a-In–Ga–Zn–O with cation ratio In:Ga:Zn = 1:3:2, O atom (bonded to 2 Ga and 2 Zn; 2.99 Å from the defect) at an O vacancy holding one H (charge -1; as H on metal; the missing O was bonded to 1 In, 1 Ga and 1 Zn; nearest metals Zn at 1.5 Å, Ga at 1.6 Å, In at 2.4 Å, Ga at 3.1 Å and Zn at 3.3 Å)
functional: HSE06 on r2SCAN geometries
remark: such values missed their lab check; a learned potential made the glass; the structure isn't a minimum in HSE06; metals trap two of the electrons, and in HSE06 such forms are almost never as stable as charge +1
¹⁷O quadrupolar coupling constant C_Q: -1.82 MHz

amorphous SiO₂ surface with an OH density of 4.1 nm⁻², reaction O-H* + HfCp2Me2 → O-Hf(C5H5)2Me* + CH4 (HfCp2Me2 = bis(cyclopentadienyl)dimethylhafnium) at a full inhibitor layer of (dimethylamino)trimethylsilane (bound by SiMe3(NMe2) + H* → SiC3H9* + C2H7N; 2.8 per nm²), 1.45 nm² cell
functional: r2SCAN+rVV10
remark: not checked against measurements; from a constrained structure, not a true saddle; one patch of a glass that a learned potential made; the slab has a lower form; the true top may be higher
saddle-point energy relative to the isolated reactants: 1.95 eV
activation energy from the adsorbed state: 2.53 eV
ΔE‡ shift of the TS level by the inhibitor (inhibited − uninhibited, best site on each): 2.68 eV

gas-phase dissociative ionization e⁻ + GeEtCl → GeEt⁺ + Cl + 2 e⁻
functional: ωB97M-V//ωB97X-D3(BJ)
remark: not checked against measurements
thermochemical threshold at 0 K: 10.92 eV

the gas-phase dissociation ZrI3⁺ → ZrI2⁺ + I
functional: ωB97M-V//ωB97X-D3(BJ)
remark: not checked against measurements; includes a large, rough spin-orbit shift
reaction energy for dissociation at 0 K: 3.12 eV

Heusler ScPd2Sn (space group Fm-3m), r2SCAN structure
functional: r2SCAN with spin–orbit coupling + Boltzmann transport with a constant mean free path
remark: the same calculation in r2SCAN missed its lab check
ordinary Hall effect (OHE) coefficient at 295 K (weak field, negative for electrons): 3.77 ×10⁻¹⁰ m³/C

aqueous equilibrium [Cu(H2O)4]⁺ + C10H12N2O8⁴⁻ ⇌ [Cu(C10H12N2O8)(H2O)]³⁻ + 3 H2O, ligand, in any protonation state: ethylenediaminetetraacetate
functional: ωB97M-V/SMD//B3LYP-D4 with 12 explicit outer waters
remark: this method missed its lab check; the method's mean absolute error on like measurements is 1.8 log units
log K for binding at 25 °C: 17.8
standard reaction free energy ΔG° at 25 °C: -101.7 kJ/mol

atomic hydrogen adsorbed on molybdenum (110) with carbon preadsorbed at 11.6 atoms/nm², 1.12 nm² cell
functional: optB88-vdW//rev-vdW-DF2
remark: the same calculation in rev-vdW-DF2 missed its lab check on clean surfaces; the surface itself rearranges; the layer has a lower arrangement that the search missed; the search may have missed a lower arrangement of the layer; may include a further rebuilding of the surface
energy of formation from H₂(g): -0.59 eV
change in E_ads with respect to the pristine surface (positive = less strongly bound): 0.09 eV

solid Si3O3Cl6 (SMILES Cl[Si]1(Cl)O[Si](Cl)(Cl)O[Si](Cl)(Cl)O1), molecular crystal, space group P-1, 2 formula units per primitive cell
functional: r2SCAN+rVV10//rev-vdW-DF2
remark: the same calculation in rev-vdW-DF2 missed its lab check on differences between like compounds; melting and decomposition are ignored
log₁₀[p_vap(-25 °C)/Pa]: -0.8
log₁₀[p_vap(25 °C)/Pa]: 1.9
log₁₀[p_vap(75 °C)/Pa]: 3.9
subl. temp. (VP = 1 mmHg): 302 K